First-principles data

| formula | system | functional | remark | length of the new Ga-N bond in the product [Å] |
|---|---|---|---|---|
| otherwise H-covered GaN(0001) | reaction GaCl3(g) + NH2* → NH(GaCl2)* + HCl(g) (exchange with a surface group; the two bonds swap partners) at a surface Ga atom, H on three top atoms in four, a neighbouring Ga bears H, 1.05 nm² cell | r²SCAN+rVV10 | the surface rearranged as it relaxed | 1.80 |